1. Ge, iron on a lattice site, at the measured lattice, charge -2, spin 2, about D2d symmetry, nucleus: Ge with 4 Ge at 2.44 to 2.46 Å, 3.97 Å from the atom with the most spin, mean of 8 alike: PBEsol on HSE06 geometries (remark: another electronic state than HSE06's; the isotropic part lacks core polarization) isotropic component of the germanium-73 hyperfine tensor -2.49 MHz, ⁷³Ge anisotropic hf coupling A<sub>aniso</sub> (A∥ = A<sub>iso</sub> + 2A_aniso) -0.20 MHz
2. rutile GeO<sub>2</sub>, complex of an arsenic-on-germanium substitution and a nitrogen-on-oxygen substitution, charge +1, spin 1/2, about Cs symmetry, nucleus: Ge with 5 O at 1.85 to 1.94 Å and 1 N at 1.93 Å, 1.93 Å from the atom with the most spin: DD-PBE0 on HSE06 geometries (remark: the isotropic part lacks core polarization) isotropic component of the germanium-73 hyperfine tensor 16.9 MHz, ⁷³Ge anisotropic hf coupling A<sub>aniso</sub> (A∥ = A<sub>iso</sub> + 2A_aniso) 0.48 MHz
3. zinc-blende SiGe (F-43m), Cd on Si's site, an ordered alloy, charge 0, spin 1, about C3v symmetry, nucleus: Ge with 3 Si at 2.36 to 2.38 Å and 1 Cd at 2.60 Å, with the most spin, mean of 3 alike: DFT-HSE06 (remark: the ground state is unsure; probably depends on the cell's size; the isotropic part lacks core polarization) isotropic component of the germanium-73 hyperfine tensor -11.5 MHz, ⁷³Ge anisotropic hf coupling A<sub>aniso</sub> (A∥ = A<sub>iso</sub> + 2A_aniso) -6.61 MHz